Formula	Symmetry	System	Functional	Result
MnZn	Pm-3m	-	LDA	net spin moment 1.36 μB per atom
2H-TaS2	-	-	SCAN+rVV10	mean density of states in a window of roughly ±0.4 eV centred on E_F 0.615 states/eV per atom
RbGeO6I	P312	neutral missing O atom (VO), supercell of 27 atoms	GW (G₀W₀@PBEsol)	theoretical largest eigenvalue gap in the neighborhood of the Fermi level 4.573 eV; theoretical gap between the highest occupied and lowest unoccupied levels 4.573 eV
ordered In0.25Ga0.75As0.25Sb0.75	R3m	(11-20)-oriented surface, slab thickness = 8.6 Å	HSE06	E_vac − E_CBM 3.70 eV
PtTe2	P63mc	2D form, 1-layer	LDA	IP 4.91 eV
L21 ZrRu2Sn	-	Si dopant on a Sn site (SiSn), 1-in-8 replacement	r²SCAN+SOC	energy of substitution -0.31 eV
Mg2SiO4	Cmc21	Ru substituting for Si, 1 in 6	r²SCAN+D3(BJ)-ATM	total spin magnetic moment of the cell 2 Bohr magnetons
Cd3MgZn2Se5Te	Cm	-	PET-MAD-S 1.6+D3(BJ) (machine-learned potential)	formation energy -0.85 eV/atom